Calculated properties

[r²SCAN] Fe2Se3 [C2/m] (remark: without LO-TO splitting): top zone-centre optical mode = 226 cm^-1
[r2SCAN with spin–orbit coupling] lanthanum disilicate [P1], n-type carriers (remark: The electrons are so heavy that they may hop rather than move in bands, which the calculation assumes): highest power factor normalised by the relaxation time at 300 K = 5.2 ×10¹⁰ W/(m K² s), highest power factor normalised by the relaxation time at 600 K = 4.1 ×10¹⁰ W/(m K² s), highest power factor normalised by the relaxation time at 900 K = 3.3 ×10¹⁰ W/(m K² s)